DFT results

crystal; functional; remark; impurity–vacancy binding energy [eV]; impurity–vacancy exchange barrier [eV]
In in the Cu matrix at +1.5 GPa and a temperature of 430 °C; PBEsol; positive pressure is hydrostatic tension; 0.277; 0.384